{"formula": "ZrN", "sg": "Fm-3m, No. 225", "case": "in shear on (110) along [001], other stresses relaxed", "xc": "RPBE", "remark": "the same calculation in r2SCAN missed its lab check; in r2SCAN an instability sets in before the peak", "ideal shear strength τ_max (first peak of true stress vs. strain) [GPa]": 47.4}
{"formula": "decomposition of MoOBr2* into MoOBr* and Br* over the Mo/Si-terminated (110) facet of MoSi2 in its tetragonal phase", "xc": "r2SCAN+rVV10//rev-vdW-DF2", "remark": "this method puts whole depositions too far uphill", "energy of reaction with all species adsorbed separately [eV]": 0.19}
{"formula": "fluorinated Al2O3(0001) (α phase) with bridging F at 15.3 per nm²", "case": "recoil ejection of AlF3 from the surface, kick along the outward normal to the group AlF3 as a whole with ligands that it shared with its neighbours, which has 3 Al-O and 3 F-Al bonds to the surface and whose Al lies 0.84 Å below the highest atom, 1.37 nm² cell at 0 K", "xc": "DFT-r2SCAN", "remark": "not checked against measurements", "ΔE for removal of neutral AlF3 to infinity (all atoms frozen) [eV]": 9.10}
{"formula": "amorphous 1:3:6 indium-gallium-zinc oxide", "case": "O atom (bonded to 3 In and 1 Zn; 3.42 Å from the defect) at interstitial H (charge -1; as H on metal; nearest metals Zn at 1.6 Å, Zn at 1.8 Å, Ga at 2.5 Å, Zn at 3.1 Å and In at 3.2 Å)", "xc": "LAK on r2SCAN geometries", "remark": "such values missed their lab check; a learned potential made the glass; usually not the lowest form at this charge", "NQCC C_Q for ¹⁷O [MHz]": 3.60}
{"formula": "amorphous 1:4:1 indium-gallium-zinc oxide", "case": "O atom (neighbours Ga at 1.85 Å (which has 4 O), Zn at 1.98 Å (4 O), In at 2.11 Å (6 O); 2.54 Å from the defect) at an O vacancy holding one H (charge +1; as H on metal; the missing O was bonded to 2 Ga and 1 Zn; nearest metals Ga at 1.9 Å, Ga at 1.9 Å, Zn at 2.3 Å, Zn at 3.6 Å and Zn at 3.7 Å)", "xc": "DFT-r2SCAN", "remark": "such values missed their lab check; a learned potential made the glass", "NQCC C_Q for ¹⁷O [MHz]": 4.77, "ηQ": 0.84}
{"formula": "a-In-Zn-O (cation ratio In:Zn = 1:5)", "case": "O atom (bonded to 2 In and 1 Zn at 1.96 to 2.14 Å), defect-free, quenched sample 3", "xc": "DFT-r2SCAN", "remark": "such values missed their lab check; a learned potential made the glass", "NQCC C_Q for ¹⁷O [MHz]": 5.38, "ηQ": 0.25}
{"formula": "Si dangling bond back-bonded to two N and one O near the Si4O5N2/Si(001) interface", "case": "1.9 Å into the amorphous Si4O5N2 from interface 1, total charge 0, reaction: Si-Cl + H2O → Si-OH + HCl", "xc": "r2SCAN + harmonic transition-state theory", "remark": "one path at one site in one model; more than one step, with one saddle converged; only H's modes are counted, with one too many at the saddle; no tunnelling; not checked against measurements", "H/D KIE for the forward step at 125 °C": 1.0, "H/D KIE for the forward step at 400 °C": 1.0, "KIE (kH/kD) of the reverse reaction at 125 °C": 0.4, "KIE (kH/kD) of the reverse reaction at 400 °C": 0.6}
{"formula": "bare InAs(110)", "case": "etch step (*As)(*AsCl)(*Cl)2InCl → the surface without it + InCl3(g) (InCl3 leaving; once the site has reacted with 3 Cl2), 1.57 nm² cell", "xc": "RPBE//r2SCAN+rVV10", "remark": "not checked against measurements; the saddle covers only part of the step", "reaction barrier [eV]": 0.25, "overall activation barrier including product desorption (maximum energy increase from any state to a subsequent one) [eV]": 0.32}
{"formula": "the aqueous reaction HF + Ge(OH)2(GeH3)(OGeH3) → GeH3(OH) + GeF(OH)2(GeH3)", "case": "undissociated molecules at 1 mol/L in pure water, no explicit solvent", "xc": "ωB97M-V/SMD//B3LYP-D4", "remark": "checked against only a few measurements; the continuum hydrates HF too weakly", "reaction free energy at 25 °C [kJ/mol]": -35.4, "electronic reaction energy [kJ/mol]": -30.1}
{"formula": "clean Si(111)-(2×2) adatom–rest-atom surface", "case": "surface Si atom (bonded to 2 Si, and to 2 O of the adsorbate; 0.4 Å above the adsorbate-free surface's top heavy atom) beside reacted acetylacetone (enol) (split into C5H7O2 (on Si) and H (on Si)), coverage 0.65 per nm²", "xc": "r2SCAN on r2SCAN+rVV10 geometries", "remark": "the real surface's full reconstruction is left out; other products may be lower", "Bader atomic charge q(Si) in the electronic ground state [e]": 1.20, "Bader charge of Si with the core hole (hole charge included) [e]": 0.79}
{"formula": "cubic GaP", "case": "substitutional calcium on the gallium site", "xc": "DFT-r2SCAN", "number of unpaired electrons per defect of charge 0": 1, "number of unpaired electrons per defect of charge -1": 0.0, "local magnetic moment on the Ca atom in charge state 0, within its PAW sphere [Bohr magnetons]": 0.04}
{"formula": "amorphous In-Zn oxide (In:Zn = 5:1)", "case": "O atom (neighbours In at 2.04 Å (which has 5 O), In at 2.08 Å (5 O), In at 2.20 Å (6 O)), defect-free, quenched sample 5, 1 eV broadening, energy scale calibrated to ZnO's measured peak", "xc": "r2SCAN with half a core hole", "remark": "such values missed their lab check; a learned potential made the glass", "leading-edge position of the O K-edge XAS at σ_abs = 0.25 Mb [eV]": 530.79, "intensity-weighted mean energy of the O K-edge absorption (528–548 eV) [eV]": 538.43, "oxygen K-edge absorption peak energy (1st of 5 peaks) [eV]": 533.1, "O K-edge NEXAFS peak energy (2nd peak out of 5) [eV]": 536.8, "photon energy at the 3rd of 5 O K-edge absorption maxima [eV]": 538.9, "4th peak energy in O K-XANES (of 5 peaks) [eV]": 543.6}
{"formula": "SiH4 on the Si-terminated (112) surface of tetragonal WSi2 bearing 4.8 CH3 species per nm²", "case": "1.24 nm² cell", "xc": "r2SCAN+rVV10//rev-vdW-DF2", "remark": "the same calculation in rev-vdW-DF2 missed its lab check on clean surfaces", "adsorption energy E_ads (negative = bound) [eV]": -0.18, "adsorption energy relative to that on the clean surface (positive = destabilized) [eV]": 0.05}
{"formula": "wurtzite ZnO", "sg": "P6_3mc, No. 186", "case": "substitutional silver on the zinc site paired with substitutional tin on the zinc site, charge +2, spin 1/2, about C1 symmetry, nucleus: Zn with 4 O at 1.94 to 2.00 Å, 3.05 Å from the atom with the most spin", "xc": "DD-PBE0 on HSE06 geometries", "remark": "the sign means little, as η is near 1", "eQV_zz/h (⁶⁷Zn) [MHz]": -7.20}
{"formula": "bcc W Σ5 (310)[001] symmetrical tilt grain boundary containing P", "case": "interstitial, 1.26 solute atoms per nm²", "xc": "LAK + Landauer transport", "remark": "the same calculation in r2SCAN missed its lab check on pure metals' clean boundaries; may not be converged", "increase in resistance-area product over the clean boundary [fΩ m²]": 0.11, "areal resistance [fΩ m²]": 1.39, "mean probability of electron backscattering at the interface [%]": 51.6, "specific Landauer conductance (per unit area) [×10¹⁵ S/m²]": 0.3706}
{"formula": "CuAu-type In0.5Ga0.5As", "case": "substitutional beryllium on the gallium site paired with an arsenic monovacancy, an ordered alloy, in its lowest form at each charge", "xc": "DFT-HSE06", "remark": "not checked against measurements", "formation energy change ΔE_form of the defect in charge state 0 for a -1.5% hydrostatic change in cell volume [meV]": -139, "formation energy change ΔE_form of the defect in charge state 0 for a +1.5% hydrostatic change in cell volume [meV]": 121, "E_form(ε_biax = -2%) − E_form(ε_biax = 0), (001) plane, q = 0 [meV]": -288, "E_form(ε_biax = +2%) − E_form(ε_biax = 0), (001) plane, q = 0 [meV]": 217, "E_form(ε = -1%) − E_form(ε = 0), uniaxial σ ∥ [100] in tetragonal indexing, q = 0, lowest-energy orientation [meV]": -144, "E_form(ε = +1%) − E_form(ε = 0), uniaxial σ ∥ [100] in tetragonal indexing, q = 0, lowest-energy orientation [meV]": -24}
{"formula": "reaction Al(dmap)(CH3)2* → Al(dmap)(CH3)* + CH3* on Al-terminated NiAl(100)", "case": "dmap: 1-dimethylamino-2-propoxide", "xc": "optB88-vdW//rev-vdW-DF2", "remark": "the same calculation in rev-vdW-DF2 missed its lab check; no saddle, as the path falls straight to the products; the top lies below the separated reactants or products", "maximum energy along the proposed reaction path, relative to the adsorbed reactant [eV]": -0.02, "E_max of the proposed path vs. gas-phase reactant [eV]": -2.34}
{"formula": "hexagonal GaN", "case": "substitutional calcium on the gallium site paired with substitutional indium on the gallium site, charge 0, spin 1/2, about C1 symmetry, nucleus: In with 4 N at 2.07 to 2.12 Å, part of the defect, 4.89 Å from the atom with the most spin", "xc": "r2SCAN on HSE06 geometries", "¹¹⁵In nuclear quadrupole coupling constant [MHz]": -89.3, "net unpaired spin inside the atomic Voronoi polyhedron [electrons]": 0.000}
{"formula": "Hdmap adsorbed on Al/Cu-terminated η2-CuAl(001) (axes b < c < a)", "case": "Hdmap: 1-dimethylamino-2-propanol", "xc": "optB88-vdW//rev-vdW-DF2", "remark": "the same calculation in rev-vdW-DF2 missed its lab check", "adsorption energy E_ads (negative = bound) [eV]": -1.60, "formation energy with CH4(g), H2O(g), NH3(g) and H2(g) as reference species [eV]": 2.88}
{"formula": "reaction ZrCpCl* → ZrCl* + (Cp)* on Al-terminated D023-ZrAl3(110)", "xc": "r2SCAN+rVV10//rev-vdW-DF2", "remark": "this method puts whole depositions too far uphill", "energy of reaction with all species adsorbed separately [eV]": 1.22}
{"formula": "SrTiO3-based perovskite alloy with 2 Ca on the Sr sublattice and 2 Hf on the Ti sublattice per 8 formula units", "case": "one quasi-random cell, stress-free", "xc": "DFT (LDA)", "remark": "not checked against measurements; the perovskite cell's tilts and polarity may come from its cation order", "total energy relative to the perovskite end members (0.75 SrTiO3 + 0.25 CaHfO3) [meV per formula unit]": 111.2}
{"formula": "SiH3 adsorbed on Si-terminated MnP-type RhSi(011) (axes b < a < c) precovered with 8.8 Cl per nm²", "case": "1.58 nm² cell", "xc": "RPBE//rev-vdW-DF2", "remark": "the same calculation in rev-vdW-DF2 missed its lab check on clean surfaces; an adsorbed state may be short-lived", "adsorption energy relative to that on the clean surface (positive = destabilized) [eV]": 0.70}
{"formula": "bixbyite La2O3", "case": "substitutional lead on the lanthanum site, on the 8a site with 6 O neighbours at a mean 2.45 Å", "xc": "r2SCAN with HSE06 band edges", "remark": "this method missed its lab check", "highest thermodynamically stable charge state [e]": 1, "q_min (lowest stable charge state) [e]": -3}
{"formula": "gaseous IrCp(vtms)", "case": "name: (cyclopentadienyl)(vinyltrimethylsilane)iridium", "xc": "ωB97X-D3(BJ)", "shortest centre–ligand Ir–C bond distance [Å]": 2.088, "max. central atom-ligand distance d(Ir-C) [Å]": 2.259, "Cp-Ir-vtms angle [degrees]": 142}